Computed values

C₁₂H₁₀Cl₂HgN₂ (P-1) | r2SCAN+rVV10 | number of 2p electrons per carbon atom in filled states 2.8 | centroid of the occupied C 2p PDOS (E_VBM = 0) -4.79 eV | number of 3p electrons per chlorine atom in filled states 5.6 | centroid of the occupied Cl 3p PDOS (E_VBM = 0) -1.36 eV
Ni₄Pd₅Pt₂ (C2/m) | r²SCAN | number of 3d electrons per nickel atom in filled states 8.7 | centroid of the occupied Ni 3d PDOS (E_F = 0) -2.08 eV | number of 4d electrons per palladium atom in filled states 9.3 | centroid of the occupied Pd 4d PDOS (E_F = 0) -3.00 eV | number of 5d electrons per platinum atom in filled states 9.0 | centroid of the occupied Pt 5d PDOS (E_F = 0) -3.35 eV
gillespite-type BaCrSi₄O₁₀ | r2SCAN+U | number of 2p electrons per oxygen atom in filled states 5.2 | centroid of the occupied O 2p PDOS (E_VBM = 0) -4.77 eV
Zn₂InSn₂ (P4/mbm) | r²SCAN | number of 3d electrons per zinc atom in filled states 10 | centroid of the occupied Zn 3d PDOS (E_F = 0) -7.75 eV | number of 5s electrons per indium atom in filled states 1.5 | centroid of the occupied In 5s PDOS (E_F = 0) -4.99 eV | number of 5p electrons per indium atom in filled states 2.1 | centroid of the occupied In 5p PDOS (E_F = 0) -4.02 eV